Computed values

HSE06+D3 run on Cd1 Pt1 Se12 W3 [P312] finished: calculated band-gap energy = 1.07 eV